Simulation summary

Ta (Im-3m), Br at a vacancy trap site by PBEsol on rescaled r2SCAN geometries (remark: not checked against measurements) -> log10 of the vacancies per host atom needed to trap half of the Br (100 °C) -71.9, log10 of the vacancies per host atom needed to trap half of the Br (400 °C) -40.6, log10 of the vacancies per host atom needed to trap half of the Br (800 °C) -26.2
Pt (Fm-3m), Br at a vacancy trap site by r2SCAN+rVV10 on rescaled r2SCAN geometries (remark: not checked against measurements; run without spin, though r2SCAN would give the crystal moments; the small cell strains the interstitial, raising its energy) -> log10 of the vacancies per host atom needed to trap half of the Br (100 °C) -66.5, log10 of the vacancies per host atom needed to trap half of the Br (400 °C) -37.7, log10 of the vacancies per host atom needed to trap half of the Br (800 °C) -24.3
Al2Pt (Fm-3m), V_Pt–Br complex by RPBE on rescaled r2SCAN geometries (remark: not checked against measurements; the lowest interstitial has a host atom off its site, which may take a high barrier to reach; in the undisturbed crystal it would dissolve less, bind to vacancies much more strongly and perhaps move faster) -> log10 of the vacancies per host atom needed to trap half of the Br (100 °C) -30.5, log10 of the vacancies per host atom needed to trap half of the Br (400 °C) -16.8, log10 of the vacancies per host atom needed to trap half of the Br (800 °C) -10.5